Within PBEsol, LiAgRuH6 in No. 187 (on the lattice of LiInRuH6) is found to have a density of states within about 0.2 eV of the Fermi level of 0.316 states/eV per atom.
rhombohedral PdYZn$_{4}$ in R3m was studied in PBEsol, where its density of states within about 0.2 eV of the Fermi level equals 0.521 states/eV per atom.
Within optB88-vdW, trigonal CuIr$_{2}$ in P-3m1 is found to have a density of states within about 0.2 eV of the Fermi level of 0.742 states/eV per atom and a mean Fermi velocity of 5.597 10⁵ m/s.
Within r2SCAN+SOC, TaWTi2C4 in R3m is found to have a density of states within about 0.2 eV of the Fermi level of 0.329 states/eV per atom.
orthorhombic NbW in Cmm2 was studied in r2SCAN, where its density of states within about 0.2 eV of the Fermi level equals 0.691 states/eV per atom, its Drude plasma energy (mean over directions) equals 6.990 eV and its resistivity times mean free path, ρλ (mean over directions) equals 7.652 10⁻¹⁶ Ω m².
HfSn3Zr4N2 in Fmmm (on the lattice of HfTi3Zr4N2) was studied in r2SCAN (remark: doubtful), where its density of states within about 0.2 eV of the Fermi level equals 0.450 states/eV per atom.
Within PBEsol, cubic VZn$_{3}$ in Pm-3m is found to have a density of states within about 0.2 eV of the Fermi level of 0.474 states/eV per atom and a mean Fermi velocity of 3.751 10⁵ m/s.
Within AM05, tetragonal Cu$_{2}$In$_{2}$Sr in I4/mmm is found to have a density of states within about 0.2 eV of the Fermi level of 0.496 states/eV per atom.
Within r2SCAN+rVV10, trigonal Al$_{3}$Ni$_{2}$Rh in P-3m1 is found to have a density of states within about 0.2 eV of the Fermi level of 0.539 states/eV per atom, a Drude plasma energy (mean over directions) of 6.314 eV, a Drude plasma energy (in the basal plane) of 6.237 eV, a Drude plasma energy (along c) of 6.466 eV, a resistivity times mean free path, ρλ (mean over directions) of 8.020 10⁻¹⁶ Ω m² and a resistivity times mean free path, ρλ (in the basal plane) of 8.276 10⁻¹⁶ Ω m².
tetragonal CuP$_{2}$Ti in P4/nmm was studied in LDA (remark: doubtful: the average over energy may be far from the value at the Fermi level itself, and can even change the other way), where its density of states within about 0.2 eV of the Fermi level equals 0.350 states/eV per atom.
BaRhAu2 in R-3m (on the lattice of BaRhCu2) was studied in r2SCAN, where its density of states within about 0.2 eV of the Fermi level equals 0.660 states/eV per atom, its mean Fermi velocity equals 4.031 10⁵ m/s, its Drude plasma energy (mean over directions) equals 4.055 eV, its Drude plasma energy (in the basal plane) equals 4.642 eV, its Drude plasma energy (along c) equals 2.496 eV and its resistivity times mean free path, ρλ (mean over directions) equals 13.72 10⁻¹⁶ Ω m².
Within PBEsol, Pd2AgSn in P4/mmm (on the lattice of Au2AgSn) is found to have a density of states within about 0.2 eV of the Fermi level of 0.422 states/eV per atom.
Within r2SCAN+SOC, cubic GaPdPtTi in F-43m (using the TiPdNiGa cell parameters) is found to have a density of states within about 0.2 eV of the Fermi level of 0.670 states/eV per atom.
rhombohedral BCa$_{2}$Pt in R3m was studied in mBEEF, where its density of states within about 0.2 eV of the Fermi level equals 0.794 states/eV per atom.
Within r2SCAN-L, rhombohedral CoHfNiSi$_{3}$ in R3m (external pressure of 8 GPa) is found to have a density of states within about 0.2 eV of the Fermi level of 0.327 states/eV per atom.
Within PBEsol, Hf2TaAlC4 in Pmmm is found to have a density of states within about 0.2 eV of the Fermi level of 0.129 states/eV per atom, a shear modulus (Hill average) of 176.9 GPa, a Young's modulus (Hill average) of 430.0 GPa, a Poisson's ratio (Hill average) of 0.215, a longitudinal speed of sound in a polycrystal of 6.601 km/s and a transverse speed of sound in a polycrystal of 3.977 km/s.
rutile NbO$_{2}$ in P4$_{2}$/mnm was studied in r2SCAN, where its density of states within about 0.2 eV of the Fermi level equals 0.469 states/eV per atom.
SnSeTe in P-3m1 was studied in MGGAC, where its density of states within about 0.2 eV of the Fermi level equals 0.409 states/eV per atom.
Within PBEsol+SOC, orthorhombic AuCu$_{3}$ in Pmmm is found to have a density of states within about 0.2 eV of the Fermi level of 0.297 states/eV per atom.
Within PBEsol+SOC, tetragonal CoCu$_{2}$Ni in P4/mmm is found to have a density of states within about 0.2 eV of the Fermi level of 1.522 states/eV per atom, a largest spin moment on one atom of 1.604 μB and a largest orbital moment on one atom, in size of 0.120 μB.
orthorhombic CGeSi in Imm2 (uniaxial [100] strain of -1.5%) was studied in PBEsol, where its density of states within about 0.2 eV of the Fermi level equals 0.179 states/eV per atom, its energy relative to the unstrained cell equals 0.424 meV/atom and its uniaxial stress, positive in tension equals -0.508 GPa.
Within PBEsol, trigonal CHfN$_{3}$Nb$_{3}$ in P3m1 is found to have a density of states within about 0.2 eV of the Fermi level of 0.401 states/eV per atom, a shear modulus (Hill average) of 171.0 GPa, a Young's modulus (Hill average) of 434.4 GPa, an elastic constant C11 of 565.7 GPa, an elastic constant C12 of 188.1 GPa and an elastic constant C13 of 180.5 GPa.
monoclinic Ca$_{2}$HfP$_{3}$SbZr in Pm (external pressure of 2 GPa) was studied in r2SCAN, where its density of states within about 0.2 eV of the Fermi level equals 0.143 states/eV per atom.
tetragonal FeNiPt$_{2}$ in P4/mmm (under biaxial strain of +1% in the (001) plane) was studied in r2SCAN+SOC, where its density of states within about 0.2 eV of the Fermi level equals 0.612 states/eV per atom, its largest spin moment on one atom equals 3.441 μB and its largest orbital moment on one atom, in size equals 0.074 μB.
Within r2SCAN+SOC, tetragonal AuMoZr$_{2}$ in P4/mmm (+2.25% [100]/[001] shear strain) is found to have a density of states within about 0.2 eV of the Fermi level of 0.743 states/eV per atom, a mean Fermi velocity of 3.866 10⁵ m/s, an energy relative to the unstrained cell of 0.703 meV/atom and a shear stress of 0.657 GPa.
Within r2SCAN+rVV10, tetragonal In$_{2}$PbSn in I-4m2 (uniaxial [010] strain of +1%) is found to have a density of states within about 0.2 eV of the Fermi level of 0.513 states/eV per atom, an energy relative to the unstrained cell of 0.239 meV/atom and a uniaxial stress, positive in tension of 0.236 GPa.
trigonal B$_{3}$InP$_{3}$Sb in P3m1 was studied in r2SCAN, where its density of states within about 0.2 eV of the Fermi level equals 0.158 states/eV per atom.
Within PBEsol, tetragonal AlMgPt$_{2}$ in I4/mmm (using the MgPt$_{2}$In cell parameters) is found to have a density of states within about 0.2 eV of the Fermi level of 0.234 states/eV per atom and a mean Fermi velocity of 10.51 10⁵ m/s.
HfTaN in Pmn21 (on the lattice of HfZrN) was studied in r2SCAN+SOC, where its density of states within about 0.2 eV of the Fermi level equals 0.456 states/eV per atom.
orthorhombic NbNiPt$_{2}$ in Pmmn was studied in r2SCAN, where its density of states within about 0.2 eV of the Fermi level equals 0.505 states/eV per atom.
CuZnGe in F-43m was studied in vdW-DF3-opt1, where its density of states within about 0.2 eV of the Fermi level equals 0.309 states/eV per atom and its mean Fermi velocity equals 10.92 10⁵ m/s.
tetragonal Al$_{2}$InIr$_{3}$ in P4/mmm was studied in SCAN+rVV10, where its density of states within about 0.2 eV of the Fermi level equals 0.256 states/eV per atom.